First-principles data

At the MS-B86bl level, HgMg2Zn2SeTe4 [Cm] shows a theoretical band gap of 0.5 eV.